DFT results

1. TiCo2B4 (Immm, No. 71), neutral point defect V_Co, calculated in a cell of 35 atoms: r²SCAN+rVV10 average DOS within approximately ±0.4 eV of the Fermi level 0.406 states/eV per atom
2. ordered GaP0.625As0.375 (R3m, No. 160), neutral point defect V_P (site 2 of 5), 48-atom supercell, referenced to the pure elements: r²SCAN+D3(BJ) ΔE_f 4.0 eV
3. Fe2Co2Pd (I4/mmm, No. 139): PBEsol elastic tensor component C13 190.2 GPa, elastic tensor component C33 257.1 GPa, elastic tensor component C44 137.4 GPa, highest spin moment of any atom 2.568 μ_B, Poisson's ratio (Voigt–Reuss–Hill average) 0.319, v_L (polycrystal) 5.837 km/s
4. dibarium titanate (P21/c, No. 14), point defect In_Ti, 1 out of 4: r2SCAN total magnetic moment per cell 0.999 μ_B, highest spin moment of any atom 0.512 μ_B
5. Mo3S5Se (P3m1, No. 156), point defect Bi_Mo (site 2 of 3), 1 out of 12: r2SCAN (remark: doubtful: it includes the strain energy of another functional's geometry) substitutional energy 6.5 eV
6. Mg3HfPd4 (I4/mmm, No. 139), neutral point defect V_Hf, calculated in a cell of 32 atoms: r2SCAN average DOS within approximately ±0.4 eV of the Fermi level 0.462 states/eV per atom
7. chalcopyrite CuBS2, point defect Pt_B, 1 out of 8: r²SCAN+rVV10 total magnetic moment per cell 1 μ_B, highest spin moment of any atom 0.290 μ_B
8. Ta2VRh (P42/mmc, No. 131), point defect Sc_Ta, 1 out of 16: SG4 (remark: doubtful: it includes the strain energy of another functional's geometry) substitutional energy 0.4 eV
9. ordered CaZn2Ga1.5Al0.5 (C222, No. 21): AM05 average DOS within approximately ±0.4 eV of the Fermi level 0.327 states/eV per atom
10. Hf3Se (Cmcm, No. 63), point defect Nb_Hf (15-fold site), 1 out of 18: TM average DOS within approximately ±0.4 eV of the Fermi level 0.674 states/eV per atom
11. Mg8Ga(001) surface (I4/mmm, No. 139), slab thickness = 8.8 Å: HSE06 calculated bandgap energy 0.0 eV
12. Ta2NbAsP2(010) surface (Amm2, No. 38), slab thickness = 10.0 Å: r2SCAN average nearest-neighbour interatomic distance 2.506 Å, geometric slab thickness excluding atomic radii 8.863 Å, minimum distance between any two atoms 2.441 Å
13. W2TiVO8 (Imm2), neutral W vacancy (site 1 of 2), 36-atom cell: PBEsol average DOS within approximately ±0.4 eV of the Fermi level 0.390 states/eV per atom, spin polarization near E_F 23.53 %, total magnetic moment per cell 4.743 μ_B, highest spin moment of any atom 1.356 μ_B
14. TaNiGa(10-10) surface (P-62m, No. 189), slab thickness = 10.9 Å: HSE06 average DOS within approximately ±0.2 eV of the Fermi level 0.609 states/eV per atom
15. Fe4CoSi, (101) film, around 11 Å in thickness, indices relative to the ordered structure's axes, outermost Fe exchanged for Os: PBEsol+DMFT long-time d-shell moment in the paramagnet (maximum over sites) 2.204 μ_B, largest instantaneous d-electron local moment 2.547 μ_B
16. Hf2ZrSnS8 (C2/m, No. 12), sheet, 3 layers thick: HSE12 conduction band minimum below the vacuum level 5.4 eV
17. WSTe, neutral point defect V_W (12-fold site) in a sheet, calculated in a cell of 36 atoms: HISS E_vac − E_VBM 5.4 eV
18. Cu2NiZnTe4 (I-42m, No. 121): r2SCAN cell length a 5.870 Å, lattice parameter c 11.73 Å
19. Y2SnC (R-3m, No. 166), neutral point defect V_Sn, calculated in a cell of 28 atoms: r2SCAN average DOS within approximately ±0.4 eV of the Fermi level 0.320 states/eV per atom
20. BaCaGe(100) surface (Pnma, No. 62), slab thickness = 8.5 Å: WC vacuum work function 2.8 eV
21. ordered Cs0.5Rb0.5SrCl3 (Cmmm, No. 65): PET-OMat-S+D3(BJ) (machine-learned potential) bulk modulus 22 GPa
22. CsH2I(100) surface (Pmmn, No. 59), slab thickness = 10.8 Å: r2SCAN surface energy σ 0.1 J m⁻²
23. zinc-blende InSb (F-43m), N substituting for Sb, 1 in 16: r2SCAN substitutional energy 1.6 eV
24. CaHfN2(11-20) surface (R-3m, No. 166), slab thickness = 11.4 Å: HSE06 (remark: doubtful: it includes the strain energy of another functional's geometry) surface energy σ 2.2 J m⁻²
25. CrRh2Ni5 (Pbam, No. 55): r2SCAN cell length a 5.058 Å, b-axis length 10.12 Å, lattice parameter c 3.556 Å
26. Ba2OsInO6 (Fm-3m): optB86b-vdW (remark: not the ground state) highest spin moment of any atom 1.962 μ_B
27. HfCuSn (P63mc, No. 186), point defect Zr_Hf, 1 out of 12: SevenNet-l3i5 (machine-learned potential) substitutional energy -0.4 eV
28. Ti5Ru8Al3 (P2/m, No. 10): optB88-vdW average DOS within approximately ±0.4 eV of the Fermi level 0.444 states/eV per atom
29. ordered Cd0.5Hg0.5O(11-20) surface (R-3m, No. 166), slab thickness = 7.0 Å: LDA E_vac − E_VBM 5.5 eV
30. PdZn8(100) surface (I4/mmm, No. 139), slab thickness = 8.1 Å: LDA calculated bandgap energy 0.0 eV
31. CaScZnGa (F-43m): PBEsol volume 20 Å³ per atom
32. nickel disulphide(100) surface (Pnnm, No. 58), slab thickness = 9.0 Å: r2SCAN average nearest-neighbour interatomic distance 2.123 Å, geometric slab thickness excluding atomic radii 8.396 Å, minimum distance between any two atoms 2.037 Å